First-principles data

compound	symmetry	system	functional	remark	result
InGaZnO4 (amorphous, quench rate = 3 K/ps)	-	Zn atom (with a share of the trapped electrons; neighbours O at 1.97, 2.04 and 2.16 Å; nearest metal Ga at 2.49 Å; 1.88 Å from the defect) at an O vacancy (charge 0; the missing O was bonded to 1 In, 1 Ga and 2 Zn; nearest metals Ga at 1.6 Å, Zn at 1.9 Å, Zn at 2.5 Å, In at 2.5 Å and Ga at 3.5 Å)	r2SCAN ΔSCF	not checked against measurements; a learned potential made the glass	Zn 2p chemical shift in binding energy, referenced to the average of all Zn sites in the defect-free film -0.41 eV
krypton–indium neutral-atom pair in isolation	-	lowest electronic state found, head-on collision, vs. center-of-mass energy	scalar-relativistic ωB97M-V	not checked against measurements	r_min at 1 eV 2.511 Å; r_min at 3 eV 2.184 Å; r_min at 10 eV 1.825 Å; r_min at 30 eV 1.510 Å; r_min at 100 eV 1.182 Å; r_min at 300 eV 0.924 Å
uncovered (110) face of tungsten	-	Cl atom (bonded to 3 W of the surface; one of 2 alike) of the adsorbed product of the step MoO2Cl* → MoO2* + Cl* (earlier: MoO2Cl2 dissociates at its bond to Cl), areal coverage of 0.88 per square nanometer	r2SCAN ΔSCF on r2SCAN+rVV10 geometries	its lab check passed, but had no case like this; the product may have lower forms	Cl 2p3/2 core-level binding energy relative to EF (calibrated against one experimental peak) 199.63 eV
Ru_i in amorphous Si2N2O	-	q = 0, average of the lowest-energy sites of the cells	r²SCAN	not checked against measurements; a learned potential made the glass; the guest binds to a flaw of the glass in some cells; the glass settled further in some cells	solution energy with bulk ruthenium as the reference state 2.58 eV; dissolution energy with respect to a free Ru atom -3.70 eV
α-quartz silicon(IV) oxide	-	Y substituting for Si, charge +1, spin 1, about C1 symmetry, nucleus: Y with 7 O at 1.99 to 2.74 Å, part of the defect, 3.24 Å from the atom with the most spin	DD-PBE0 on HSE06 geometries	a lower, rearranged state exists	spin-up minus spin-down electron count in the atom's Voronoi cell -0.006 electrons
one Cu atom on substrate-free graphene with a V6 hole (one C6 ring removed) and one F attached to each of its 6 rim atoms	-	-	r2SCAN+rVV10	this method missed its lab check	energy at the top of the pass-through barrier, relative to the atom far from the sheet 0.21 eV; ΔETS for passing through the sheet (ref. bulk Cu) 4.35 eV; transition-state energy for passing through the sheet, relative to an adatom on the pristine sheet 0.84 eV
gas-phase reaction SeH2 → Se + H2	-	-	ωB97M(2)//PBE0-D3(BJ)	not checked against measurements	molar enthalpy of reaction, Δ_rH_m, at 298 K 210.3 kJ mol⁻¹
diamond cubic Si	Fd-3m	Al on Si's site next to interstitial O, charge +1, C2v symmetry, atom: the defect's Al, with 1 O and 4 Si as neighbours	r²SCAN	-	maximum eigenvalue of the atom's 3×3 on-site Hessian block (all other atoms frozen) 19.1 eV/Å²; self-force constant along the middle principal axis with the rest of the lattice frozen 17.6 eV/Å²; on-site IFC (softest axis, other atoms fixed) 1.31 eV/Å²
the reaction Ru(cyclo[CCHCHCHCHCH])(chd)* → Ru(chd)* + cyclo[CCHCHCHCHCH]* on Ru(0001)	-	chd: 1,3-cyclohexadiene	harmonic transition-state theory on rev-vdW-DF2	this method missed its lab check on barriers	decadic logarithm of the forward rate coefficient in s⁻¹ at 200 °C 7.6; decadic logarithm of the forward rate coefficient in s⁻¹ at 300 °C 8.5; decadic logarithm of the forward rate coefficient in s⁻¹ at 400 °C 9.2; log10(k_rev/s⁻¹) at 300 °C, per site at unit coverages 10.1
hydrogen–copper neutral-atom pair in isolation	-	lowest electronic state found, head-on collision, vs. center-of-mass energy	scalar-relativistic r2SCAN	not checked against measurements	r_min at 1 eV 0.971 Å; r_min at 3 eV 0.905 Å; r_min at 10 eV 0.769 Å; r_min at 30 eV 0.600 Å; r_min at 100 eV 0.4184 Å; r_min at 300 eV 0.2813 Å
Lu-substituted wurtzite AlN (33.3% cation-site substitution)	-	(0001)-oriented film at +3% epitaxial strain, biaxial, one Al32Lu16N48 special quasirandom structure, uniform switching through the hexagonal layered (h-BN-type) phase	GGA-PBEsol	the same calculation in r2SCAN+rVV10 missed its lab check; real films switch at far lower fields	Ec,int from the path's maximum slope, forward direction 13.9 MV/cm; backward intrinsic coercive field (maximum-slope estimate from the switching path) 13.9 MV/cm
gaseous Mo(C6H6)(CO)3⁺	-	doublet, cation of: (benzene)tricarbonylmolybdenum	ωB97X-D3(BJ)	-	maximum Hirshfeld spin on an individual carbonyl ligand 0.10
vacuum-separated Hf0.5Zr0.5O2 (112) slab containing 8 cation planes and constructed from the tetragonal structure (space group P42/nmc)	-	alternating Hf/Zr planes, 2 F substituting for each of 1 O per 37 Å² per side, indexed to a 3.6 × 3.6 × 5.2 Å cell	HSE06 on r2SCAN+rVV10 geometries	not checked against measurements; the film left that phase as it relaxed, and what it became depends on the search	excess energy normalised to surface area, averaged over both sides, taking the crystal and free HF and H2O at 0 K as zero 0.052 J/m^2; excess energy over the bulk monoclinic (P21/c) polymorph and free HF and H2O molecules at 0 K 139.6 meV per cation; absolute vacuum-level difference between the two surfaces 0.01 eV
monoclinic hafnium(IV) oxide	-	Co interstitial, charge 0, spin 1/2, about C1 symmetry, nucleus: Co with 4 O at 1.92 to 2.16 Å and 5 Hf at 2.60 to 2.75 Å, part of the defect and with the most spin	HSE06	transition-metal guests' couplings missed their lab check; the orbital term is left out, and may be large	isotropic HFC a_iso for cobalt-59 -470 MHz; ⁵⁹Co dipolar hyperfine term A_dip (A∥ = A_iso + 2A_dip) 70.1 MHz
4H-carborundum	-	S substituting for Si, energetically preferred configuration in each charge state	HSE06	not checked against measurements	lowest eigenvalue of the elastic dipole tensor in charge state 0 (positive for lattice expansion) -2.4 eV; middle principal value of the elastic dipole tensor Pij at q = 0 (positive = expands the crystal) 1.1 eV; highest principal component of the elastic dipole tensor, P_max (charge state 0, positive for expansion of the host) 17.3 eV
rutile tin(IV) oxide	P42/mnm	C interstitial, in the lowest-lying minimum on its diffusion path	HSE06	a rival form or path lies close; not checked against measurements	algebraically smallest eigenvalue of Pij, the elastic dipole tensor, in the +4 charge state with EF at the valence-band edge (positive if the crystal expands) 2.8 eV; median eigenvalue of Pij for q = +4 and EF = Ev (positive = lattice expansion) 3.5 eV; largest elastic dipole eigenvalue at charge +4, Fermi energy at the valence-band maximum (positive if the lattice expands) 23.8 eV
ZrO2 in the tetragonal P42/nmc phase with 6.25% germanium substitution on the cation sublattice	-	epitaxially strained to the (111) plane of the polar phase at +2% biaxial strain, in its own lowest-energy orientation, single Zr30Ge2O64 SQS	r2SCAN+rVV10	the tetragonal cell is distorted, and is tetragonal only on average	Q_Bader(Ge), mean 2.48 e; Q_Bader(Zr), mean 2.69 e; Q_Bader(O), mean -1.34 e
C interstitial at SiO2/4H-SiC interfaces on the two polar faces	-	3.3 Å into the amorphous SiO2 from interface 1, the Si face, (0001), of 4H-SiC against SiO2, bonded to 1 O + 1 Si at charge +2, bonded to 1 O + 2 Si at charge -2, Fermi level at the VBM of 4H-SiC, against graphite	r²SCAN	one site in one model; not checked against measurements	E_form(q = +1) 4.53 eV
reaction Si(OH)3-SiH3 + F⁻ (Si-Si cleavage, aqueous, Si cluster model)	-	2 additional explicit water molecules, 1 M etchant, associative mechanism	LC-ωPBE-D3(BJ)/SMD//B3LYP-D4	this method missed its lab check	ΔG(separated reactants → product complex) at 25 °C -74.2 kJ mol⁻¹
TiO2 in the amorphous state	-	one H2O molecule, at the top of the barrier for crossing a ring of 5 Ti and 5 O at one periodic cell's bottleneck, centred 1.4 Å from the nearest atom of the undisturbed structure, closest gas–glass contact H–O 1.41 Å	r2SCAN+rVV10	a learned potential made the glass; bonds of the glass change; for the intact gas, which may also react with the glass	maximum guest harmonic frequency in the frozen-host approximation 3560 cm^-1; 2nd highest harmonic vibrational wavenumber of the guest in the rigid glass 2410 cm^-1; guest harm. vib. freq. (3rd highest, glass fixed) 1580 cm^-1; 4th highest harmonic frequency of the guest (host atoms fixed) 1050 cm^-1; 5th highest harmonic frequency of the guest (host atoms fixed) 800 cm^-1; 6th highest harmonic frequency of the guest (host atoms fixed) 600 cm^-1
uncovered (111) face of platinum	-	adsorbed product of the step MoO2Cl2 → MoOCl2* + O*, areal coverage of 0.94 per square nanometer	r2SCAN on r2SCAN+rVV10 geometries	the program warned about the relaxation's electronic state; the product may have lower forms	Φ_(surface+adsorbate) 5.82 eV
the gas-phase reaction Ag(iPrCp) → Ag + iPrCp	-	-	ωB97M-V//PBE0-D3(BJ)	not checked against measurements	BDE at 298 K 140.8 kJ mol⁻¹; Gibbs energy change on reaction at 298 K and 1 bar 102 kJ mol⁻¹; Gibbs energy change on reaction at 500 K and 1 bar 74 kJ mol⁻¹; Gibbs energy change on reaction at 700 K and 1 bar 46 kJ mol⁻¹
amorphous indium-zinc oxide (1:2 In:Zn)	-	O atom (bonded to 2 In and 2 Zn; 2.63 Å from the defect) at an O vacancy (charge 0; the missing O was bonded to 4 In; nearest metals In at 1.7 Å, In at 1.8 Å, In at 2.5 Å, Zn at 2.9 Å and In at 2.9 Å)	HSE06 on r2SCAN geometries	such values missed their lab check; a learned potential made the glass; includes a lasting rearrangement of the glass	¹⁷O quadrupole coupling C_Q (eQV_zz/h) 1.59 MHz
amorphous Si3N4 with surface densities of 4.3 NH2 and 4.3 NH per nm²	-	reaction [C5HF6O2]* + HfCl4 → Cl* + [C5HF6O2]HfCl3 at a full inhibitor layer of hexafluoroacetylacetone (enol) (bound by Hhfac + NH2* → C5HO2F6* + NH3; 1.7 per nm²), less one molecule per cell,, at a gas pressure of 10 Pa, in a 1.16 nm² simulation cell	transition-state theory on r2SCAN+rVV10	not checked against measurements; from a constrained structure, not a true saddle; its edge-sharing tetrahedra may be unusually reactive; one patch of a glass that a learned potential made; other bonds change too; the slab has a lower form; with estimated vibrations	log10 of the net rate per site in s⁻¹ at 150 °C, ignoring competing reactions -12.5; log10 of the net rate per site in s⁻¹ at 250 °C, ignoring competing reactions -7.6; log10 of the net rate per site in s⁻¹ at 350 °C, ignoring competing reactions -4.3
third intermediate in the aqueous cleavage of the Si-N bond of Si(OH)3-NHSiH3 (a cluster model of silicon nitride) by water (helped by NH3)	-	3 further explicit waters, etchant at 1 mol/L, associative path; at this point: adduct	ωB97M-V/SMD//B3LYP-D4	-	Wiberg bond order between the central Si and the leaving N 0.37; net atomic charge of the silicon centre from intrinsic atomic orbitals 1.85 e; partial charge on the leaving nitrogen from intrinsic atomic orbital analysis -0.93 e
helium–zirconium neutral-atom pair in isolation	-	ΔE = E_pair − ΣE_atom, lowest electronic state identified	scalar-relativistic LDA	not checked against measurements	interatomic potential energy U(r) at r = 0.3 Å 723.6 eV; interatomic potential energy U(r) at r = 0.35 Å 521.2 eV; interatomic potential energy U(r) at r = 0.4 Å 381.9 eV; interatomic potential energy U(r) at r = 0.45 Å 282.6 eV; interatomic potential energy U(r) at r = 0.5 Å 211.3 eV; interatomic potential energy U(r) at r = 0.6 Å 122.1 eV
uncovered (111) face of rhodium	-	surface Rh atom (bonded to H and 9 Rh; level with the adsorbate-free surface's top heavy atom; one of 4 alike) beside reacted H2Se (split into Se (on Rh) and 2 × H (on Rh)), areal coverage of 1.01 per square nanometer	r2SCAN on r2SCAN+rVV10 geometries	other products may be lower	Rh Bader charge (ground state) 0.00 e; q_Bader(Rh) with the core hole (hole charge included) -0.12 e
amorphous mixed oxide of indium, gallium and zinc in the atomic proportions 1:3:6	-	O atom (bonded to 2 In and 2 Zn; 3.20 Å from the defect) at interstitial H (charge -1; as a hydroxyl; nearest metals Zn at 2.4 Å, Ga at 2.4 Å, Zn at 2.6 Å, Ga at 2.9 Å and Zn at 3.2 Å)	r²SCAN	such values missed their lab check; a learned potential made the glass; it may ionize in a larger cell; metals trap two of the electrons, and in HSE06 such forms are almost never as stable as charge +1	¹⁷O quadrupole coupling C_Q (eQV_zz/h) 2.61 MHz; quadrupolar asymmetry parameter ηQ 0.83
SnF4 surface with (001) orientation	-	reaction Sn(CH3)* + F* + Al(CH3)3(g) → Sn(CH3)2* + AlF(CH3)2(g) at a top Sn atom (originally bonded to 6 F), surface area of 1.65 nm² per cell	RPBE//r2SCAN+rVV10	not checked against measurements; a state may be metastable	reaction energy of the ligand's uptake 0.21 eV
aluminium nitride (AlN)	P63mc	wurtzite phase, under uniaxial tensile stress in the [0001] direction	RPBE	-	true tensile stress σ at ε = 1% 3.15 GPa; true tensile stress σ at ε = 2.5% 7.99 GPa; true tensile stress σ at ε = 5% 16.0 GPa; true tensile stress σ at ε = 7.5% 23.4 GPa; true tensile stress σ at ε = 10% 29.7 GPa; true tensile stress σ at ε = 12.5% 34.0 GPa
H-passivated GaN(0001) (2×2) surface with N adatoms	-	reaction B(C2H5)3(g) + H* → B(C2H5)2* + C2H6(g) (exchange with a surface group; the molecule's C atom bonds to the surface group's H atom, and the rest of the molecule stays on the surface) at a surface N adatom, A = 1.05 nm² per surface cell	r2SCAN+rVV10	not checked against measurements; a higher saddle may lie on the way	transition-state energy relative to an intermediate 1.60 eV; transition-state energy relative to the separated reactants -0.70 eV; Eb,rev from an intermediate state 1.78 eV
atomic Cl adsorbed on Si-terminated tetragonal MoSi2(112) precovered with 3.2 Cl per nm²	-	in-plane cell area 1.24 nm²	RPBE//rev-vdW-DF2	the same calculation in rev-vdW-DF2 missed its lab check on clean surfaces	surface binding energy of the adsorbate, Eb (negative if bound) -3.15 eV; change in adsorption energy relative to the clean surface (positive = weaker binding) 0.30 eV